{"compound": "Cs2Sn2S5", "space_group": "I-42m", "method": "r²SCAN+rVV10", "formation energy [eV/atom]": -0.9}